Computed values

Within GGA-PBE, a neutral native tin interstitial in tin germanide (Sn₃Ge) (P4̄m2, no. 115) (biaxially strained by -1.6% in the (001) plane, supercell of 32 atoms, germanium-rich) is found to have a formation energy of 1.94 eV.
A neutral silicon-on-titanium antisite defect (site 2 of 2) in C2 Si1 Ti1 (P3m1, no. 156) (32-atom supercell, elemental reference states) was studied in DFT-LDA (remark: doubtful: it includes the strain energy of another functional's geometry), where its formation energy equals 0.53 eV.
Within DFT-LDA, a neutral vacant antimony site (site 3 of 4) in S1 Sb4 Se3 Te2 (P1, no. 1) (30-atom supercell, elemental reference states) (remark: doubtful: it includes the strain energy of another functional's geometry) is found to have a formation energy of 2.39 eV.
Within GGA-PBE, a neutral native phosphorus interstitial in SnP₃ (tin triphosphide) (R3̄m, no. 166) (supercell size: 32 atoms, chemical potential limit: P-rich) is found to have a formation energy of 1.85 eV.